DFT results

1. ordered Al2Se1.5S1.5 (space group Cm, no. 8), +1% uniaxial strain parallel to [001]: rVV10 (remark: without LO-TO splitting) highest Γ-point phonon frequency 480 cm^-1
2. Mg4AuSn (space group I422): HSE (remark: without LO-TO splitting) highest Γ-point phonon frequency 245 cm^-1
3. RhSrGe3 (space group I4mm, no. 107), under an applied pressure of 7.5 GPa: r²SCAN (remark: without LO-TO splitting) highest Γ-point phonon frequency 268 cm^-1
4. Ba2SnO4 (barium orthostannate) (space group Pbam, no. 55), lattice fixed to that of Ba2PtO4: SevenNet-l3i5 (machine-learned potential) (remark: without LO-TO splitting) highest Γ-point phonon frequency 557 cm^-1
5. ZnNiCoZr (space group F-43m, no. 216): MACE-MPA-0 (machine-learned potential) (remark: without LO-TO splitting) highest Γ-point phonon frequency 211 cm^-1
6. ordered Ga0.6Al0.4P0.6As0.4 (space group Imm2, no. 44): r²SCAN (remark: without LO-TO splitting) highest Γ-point phonon frequency 451 cm^-1
7. Sn2HfGeN4 (space group Cm), +1% uniaxial strain along [010]: r²SCAN (remark: without LO-TO splitting) highest Γ-point phonon frequency 776 cm^-1
8. In2S (space group Cmcm): PET-OMat-S (machine-learned potential) (remark: without LO-TO splitting) highest Γ-point phonon frequency 138 cm^-1